r²SCAN with HSE06 band edges gives Bi vacancy in Bi2Te2O5(TeO3)2 (P21/c) (site 4e at 0.14 0.12 0.08) a (2+/+) CTL above the VBM of 0.87 eV, a (2+/+) CTL below the CBM of 3.20 eV, a (+/−) CTL above the VBM of 1.19 eV, a (+/−) CTL below the CBM of 2.88 eV, a (−/3−) CTL above the VBM of 1.41 eV and a (−/3−) CTL below the CBM of 2.66 eV.